Simulation summary

1. an O vacancy with added NH near the interface of Al2SiO5 on GaN(0001), 0.8 Å into the amorphous Al2SiO5 from interface 1, the Ga face, (0001), of GaN against Al2SiO5: r²SCAN (remark: one site in one model; this method missed its lab check) relaxed N-H bond length, charge 0 1.021 Å, harmonic N-H stretch wavenumber, charge state 0 3429 cm-1, N-H stretching-mode wavenumber including anharmonicity, charge state 0 3280 cm-1, harmonic N–deuterium stretch wavenumber, q = 0 2505 cm-1, anharmonic stretch wavenumber of the N-D bond, charge 0 2425 cm-1
2. •N≡Si2Ga dangling bond with an added H, near the interface of Si₃N₄ on polar-face GaN, 1.3 Å inside the a-Si₃N₄ layer, measured from interface 1 with the Ga-face (0001) of GaN: r²SCAN (remark: one site in one model; this method missed its lab check) relaxed N-H bond length, charge 0 1.047 Å, harmonic N-H stretch wavenumber, charge state 0 2939 cm-1, N-H stretching-mode wavenumber including anharmonicity, charge state 0 2607 cm-1, harmonic N–deuterium stretch wavenumber, q = 0 2147 cm-1, anharmonic stretch wavenumber of the N-D bond, charge 0 1975 cm-1